DFT results

Q: What does DFT-r2SCAN give for a cadmium-on-titanium substitution in dititanium nitride (Ti2N) (No. 136)?
A: The Cd magnetic moment is 0 μB, the relaxation volume ΔV_rel is 6.0 Å^3 and the nearest Cd–N separation is 2.23 Å.